First-principles data

Formula  Space group  Case  Functional  Remark  Result
Hg₂CdSeO₆  P1̄, #2  point defect N_O (site 1 of 6), 1/24 substitution  r²SCAN+D3(BJ)-ATM  doubtful: it includes the strain energy of another functional's geometry  substitution energy 4.53 eV
Tl₃Na₂Br₅(110) surface  C2/m, #12  d_slab = 8.4 Å  r²SCAN+SOC  -  EA 2.59 eV
VTa₂O₆  C2/m, #12  -  PBEsol  -  largest local magnetic moment (spin contribution) 2.038 μB
In₂AgPSe₂  I4̄m2, #119  -  r²SCAN  -  average volume per atom 27.3 Å³/atom